Q: What does r2SCAN on HSE06 geometries give for a carbon-on-oxygen substitution (CO) in polar orthorhombic HfO₂ (Pca2₁) (charge -1, spin 1/2, on the O site with 4 Hf at a mean 2.18 Å, about C1 symmetry, nucleus: O with 3 Hf at 2.09 to 2.12 Å, 4.26 Å from the atom with the most spin) (remark: the electron may be partly the host's own)?
A: The ¹⁷O quadrupole coupling constant is 1.75 MHz and the Voronoi spin population of the atom is 0.018 electrons.

Q: What does r2SCAN on HSE06 geometries give for a carbon-on-silicon substitution (CSi) in alpha-quartz SiO₂ (P3₂21) (charge -1, spin 1/2, about C1 symmetry, nucleus: O with 1 C at 1.33 Å and 1 Si at 1.60 Å, 1.33 Å from the atom with the most spin) (remark: this charge is never the stable one)?
A: The ¹⁷O quadrupole coupling constant is -10.1 MHz and the Voronoi spin population of the atom is 0.076 electrons.